Computed values

1. interstitial O near the interface of amorphous SiO2 on amorphous InGaZnO4 (model 2), 0.4 Å into the amorphous SiO2 from interface 2, bonded to 2 O at charge +2, bonded to 1 Si + 2 Zn at charge -2: HSE06 (remark: one site in one model; includes a wider rearrangement of the stack; the defect moves or rebonds away from this site; not converged with the cell's size; this method missed its lab check; includes rebonding) optical (vertical) transition level ε_opt(-1→-2) with respect to the valence band maximum of amorphous InGaZnO4 3.55 eV, lattice relaxation energy following the vertical -1 → -2 transition 1.80 eV, optical (vertical) transition level ε_opt(-2→-1) with respect to the valence band maximum of amorphous InGaZnO4 0.50 eV, lattice relaxation energy following the vertical -2 → -1 transition 1.24 eV, ΔQ (-1/-2) 6.8 amu^½ Å